Simulation summary

At the HSE03 level, monoclinic FeCoPd4Ni10 [C2/m, no. 12] (+1% strain along [010], no Poisson relaxation) shows a magnetic moment of 0.92 μB/atom.
According to BEEF-vdW, trigonal Mg3Hg2Zn3S8 [P3m1, no. 156] (remark: doubtful: it includes the strain energy of another functional's geometry) has a formation energy of -0.88 eV/atom.
According to DFT-PBEsol, orthorhombic AuSbS2 [Pnma, no. 62] (pressure: 3 GPa) has an electron effective mass of 0.40 m_e.
According to DFT-HSE06, cubic CoCu3 [Pm-3m, no. 221] has a lowest optical phonon at the zone centre (negative if imaginary) of 168.3 cm⁻¹.